compound & symmetry & system & theory & average outward breathing displacement of the defect's nearest neighbours [angstrom] & maximum change in position of a host atom [angstrom] \\
\hline
Fe$_4$Pt$_5$Ni$_4$ & #2 & neutral Vac$_\text{Fe}$, 26-atom cell & r²SCAN & -0.019 & 0.093 \\
Sr$_2$Rh$_3$PdGe$_4$ & #115 & neutral Rh$_\text{Ge}$ (site 3 of 3), 30-atom cell & r²SCAN & 0.053 & 0.184 \\